amorphous InGaZnO4 (cooled at 270 K/ps), O atom (bonded to 2 In and 1 Zn; to 3 In and 1 Zn without the defect; 3.87 Å from the defect) at interstitial H (charge -1; as a hydroxyl; nearest metals Ga at 2.5 Å, Ga at 2.6 Å, Zn at 2.6 Å, In at 2.7 Å and Ga at 2.8 Å)
functional: DFT-r2SCAN
remark: not checked against measurements; a learned potential made the glass; it may ionize in a larger cell; metals trap two of the electrons, and in HSE06 such forms are almost never as stable as charge +1; includes a lasting rearrangement of the glass; without the cell's charged background, about 0.2 eV higher per unit of positive charge; with the core hole its sign may differ
initial-state O 1s core-level shift (CLS) from the mean O binding energy in the defect-free film: -0.13 eV
initial-state ΔBE(O 1s) vs. the same atom without the defect: -0.03 eV

amorphous indium-gallium oxide (3:1 In:Ga), O atom (bonded to 3 In and 1 Ga; 3.50 Å from the defect) at an O vacancy holding one H (charge +1; as H on metal; the missing O was bonded to 1 In and 2 Ga; nearest metals Ga at 2.1 Å, In at 2.3 Å, Ga at 2.7 Å, Ga at 3.3 Å and In at 3.5 Å)
functional: DFT-r2SCAN
remark: not checked against measurements; a learned potential made the glass; without the cell's charged background, about 0.2 eV higher per unit of positive charge; with the core hole its sign may differ
initial-state O 1s core-level shift (CLS) from the mean O binding energy in the defect-free film: 0.24 eV
initial-state ΔBE(O 1s) vs. the same atom without the defect: -0.01 eV

a-Ga2O3, O atom (bonded to 4 Ga; 3.29 Å from the defect) at an O vacancy holding one H (charge -1; as H on metal; the missing O was bonded to 3 Ga; nearest metals Ga at 1.8 Å, Ga at 1.9 Å, Ga at 2.4 Å, Ga at 3.3 Å and Ga at 3.6 Å)
functional: DFT-r2SCAN
remark: not checked against measurements; a learned potential made the glass; metals trap two of the electrons, and in HSE06 such forms are almost never as stable as charge +1; without the cell's charged background, about 0.2 eV higher per unit of positive charge; with the core hole its sign may differ
initial-state O 1s core-level shift (CLS) from the mean O binding energy in the defect-free film: -0.27 eV
initial-state ΔBE(O 1s) vs. the same atom without the defect: 0.17 eV

amorphous indium-gallium oxide (1:2 In:Ga), O atom (bonded to 2 In and 1 Ga; 3.52 Å from the defect) at an O vacancy (charge 0; the missing O was bonded to 2 In and 1 Ga; nearest metals Ga at 1.6 Å, In at 1.9 Å, In at 2.4 Å, Ga at 3.0 Å and Ga at 3.4 Å)
functional: DFT-r2SCAN
remark: not checked against measurements; a learned potential made the glass; with the core hole its sign may differ
initial-state O 1s core-level shift (CLS) from the mean O binding energy in the defect-free film: -0.49 eV
initial-state ΔBE(O 1s) vs. the same atom without the defect: -0.32 eV

In-Ga-Zn oxide (amorphous, 1:1:4 metal atomic ratio), O atom (bonded to 3 Zn; 3.20 Å from the defect) at an O vacancy holding one H (charge +1; as H on metal; the missing O was bonded to 1 In and 3 Zn; nearest metals Zn at 1.7 Å, Zn at 1.9 Å, In at 2.2 Å, Zn at 2.5 Å and Ga at 3.6 Å)
functional: DFT-r2SCAN
remark: not checked against measurements; a learned potential made the glass; without the cell's charged background, about 0.2 eV higher per unit of positive charge; with the core hole its sign may differ
initial-state O 1s core-level shift (CLS) from the mean O binding energy in the defect-free film: -0.28 eV
initial-state ΔBE(O 1s) vs. the same atom without the defect: 0.05 eV

amorphous indium-zinc oxide (1:2 In:Zn), interstitial H (charge -1)
functional: DFT-r2SCAN
remark: not checked against measurements; a learned potential made the glass; without the cell's charged background, about 0.2 eV higher per unit of positive charge; with the core hole its sign may differ; some sites may ionize in a larger cell; some sites aren't minima in HSE06; some sites include a lasting rearrangement of the glass; most sites probably have a lower form
initial-state O 1s ⟨E_B(with defect) − E_B(without defect)⟩ over the same O atoms within 4 Å of the defect (average of 8 sites): -0.11 eV
minimum over 8 defect sites of the mean initial-state O 1s core-level binding-energy shift of O atoms within 4 Å of the defect, relative to the same atoms without the defect: -0.29 eV
initial-state O 1s BE shift (avg. over O within 4 Å of the defect vs. same atoms without it, max. of 8 sites): 0.02 eV

In-Ga-Zn oxide (amorphous, 5:1:6 metal atomic ratio), O atom (bonded to 2 In and 2 Zn; 3.61 Å from the defect) at interstitial H (charge +1; as a hydroxyl; nearest metals Zn at 2.2 Å, Zn at 2.5 Å, In at 2.6 Å, In at 2.7 Å and Ga at 2.9 Å)
functional: DFT-r2SCAN
remark: not checked against measurements; a learned potential made the glass; without the cell's charged background, about 0.2 eV higher per unit of positive charge; with the core hole its sign may differ
initial-state O 1s core-level shift (CLS) from the mean O binding energy in the defect-free film: 0.09 eV
initial-state ΔBE(O 1s) vs. the same atom without the defect: 0.10 eV

In-Ga-Zn oxide (amorphous, 1:2:1 metal atomic ratio), O atom (bonded to 2 In, 1 Ga and 1 Zn; 3.85 Å from the defect) at interstitial H (charge +1; as a hydroxyl; nearest metals Zn at 2.5 Å, Zn at 2.5 Å, Zn at 2.5 Å, Ga at 3.2 Å and Ga at 3.2 Å)
functional: DFT-r2SCAN
remark: not checked against measurements; a learned potential made the glass; without the cell's charged background, about 0.2 eV higher per unit of positive charge; with the core hole its sign may differ
initial-state O 1s core-level shift (CLS) from the mean O binding energy in the defect-free film: -0.14 eV
initial-state ΔBE(O 1s) vs. the same atom without the defect: 0.14 eV

amorphous indium-zinc oxide (1:3 In:Zn), O atom (bonded to 1 In and 3 Zn; 3.71 Å from the defect) at interstitial H (charge -1; as a hydroxyl; nearest metals Zn at 2.3 Å, Zn at 2.5 Å, Zn at 2.6 Å, In at 2.7 Å and Zn at 3.0 Å)
functional: DFT-r2SCAN
remark: not checked against measurements; a learned potential made the glass; it may ionize in a larger cell; metals trap two of the electrons, and in HSE06 such forms are almost never as stable as charge +1; without the cell's charged background, about 0.2 eV higher per unit of positive charge; with the core hole its sign may differ
initial-state O 1s core-level shift (CLS) from the mean O binding energy in the defect-free film: 0.18 eV
initial-state ΔBE(O 1s) vs. the same atom without the defect: -0.24 eV

amorphous In-Ga-Zn oxide (In:Ga:Zn = 3:2:1), O atom (bonded to 3 In and 1 Ga; 3.80 Å from the defect) at interstitial H (charge -1; as a hydroxyl; nearest metals Ga at 2.3 Å, Zn at 2.5 Å, Ga at 2.6 Å, In at 2.8 Å and In at 2.8 Å)
functional: DFT-r2SCAN
remark: not checked against measurements; a learned potential made the glass; metals trap two of the electrons, and in HSE06 such forms are almost never as stable as charge +1; includes a lasting rearrangement of the glass; without the cell's charged background, about 0.2 eV higher per unit of positive charge; with the core hole its sign may differ
initial-state O 1s core-level shift (CLS) from the mean O binding energy in the defect-free film: 0.22 eV
initial-state ΔBE(O 1s) vs. the same atom without the defect: 0.15 eV

In-Ga-Zn oxide (amorphous, 1:1:2 metal atomic ratio), O atom (bonded to 2 In and 1 Ga; 3.54 Å from the defect) at interstitial H (charge -1; as a hydroxyl; nearest metals Ga at 2.4 Å, In at 2.7 Å, In at 2.8 Å, Zn at 3.0 Å and In at 3.0 Å)
functional: DFT-r2SCAN
remark: not checked against measurements; a learned potential made the glass; it may ionize in a larger cell; metals trap two of the electrons, and in HSE06 such forms are almost never as stable as charge +1; includes a lasting rearrangement of the glass; without the cell's charged background, about 0.2 eV higher per unit of positive charge; with the core hole its sign may differ
initial-state O 1s core-level shift (CLS) from the mean O binding energy in the defect-free film: 0.00 eV
initial-state ΔBE(O 1s) vs. the same atom without the defect: -0.11 eV

In-Ga-Zn oxide (amorphous, 3:1:2 metal atomic ratio), O atom (bonded to 1 In, 2 Ga and 1 Zn; 3.76 Å from the defect) at interstitial H (charge +1; as a hydroxyl; nearest metals In at 2.6 Å, In at 2.7 Å, Ga at 2.9 Å, In at 3.0 Å and Ga at 3.1 Å)
functional: DFT-r2SCAN
remark: not checked against measurements; a learned potential made the glass; without the cell's charged background, about 0.2 eV higher per unit of positive charge; with the core hole its sign may differ
initial-state O 1s core-level shift (CLS) from the mean O binding energy in the defect-free film: 0.44 eV
initial-state ΔBE(O 1s) vs. the same atom without the defect: 0.04 eV